DFT results

Q: What does DD-PBE0 on HSE06 geometries give for a substitutional titanium impurity at the magnesium site paired with a substitutional scandium impurity at the magnesium site in magnesium oxide (charge +1, spin 1, about C2v symmetry)?
A: The total spin-up minus spin-down population of the Mg atoms is 0.04 electrons, the total spin-up minus spin-down population of the O atoms is 0.27 electrons, the total spin-up minus spin-down population of the Sc atoms is 0.10 electrons and the total spin-up minus spin-down population of the Ti atoms is 1.59 electrons.